First-principles data

| Crystal | Space group | Case | Method | Result | measured |
|---|---|---|---|---|---|
| Rb3WO3F3 | R3 | - | r²SCAN+D3(BJ) | theoretical band gap 5.02 eV | - |
| TiSn | P63/mmc | - | LAK | volume per atom 23.2 A^3/atom | - |
| Sc2SeS2 | Fdd2 | - | PET-MAD-S 1.6 (machine-learned potential) | volume per atom 22.3 A^3/atom | - |
| Rb2Li2SSe | P4mm | - | PBEsol on HSE06 bands + spin-orbit coupling | electron mobility averaged over all directions at room temperature 70.78 cm²/(V s); μe in the basal plane at room temperature 70.69 cm²/(V s); electron mobility along the c axis at room temperature 70.96 cm²/(V s) | - |
| Br4I3Cl | Imm2 | - | PET-OMAD-S+D3(BJ) (machine-learned potential) | bulk modulus B 15 GPa | - |
| RbPbIrH6 | P3m1 | - | r2SCAN | volume per atom 14.4 A^3/atom | - |
| zinc sulfide (ZnS) | P3m1 | under +3.6% shear between [0001] and [1-100] | GW (G0W0 from r²SCAN) | theoretical band gap 3.59 eV | unstrained ZnS (phase not stated): band gap = 3.7 eV (0 K) |
| ZrRhP | F-43m | - | TPSSh | theoretical band gap 1.83 eV | - |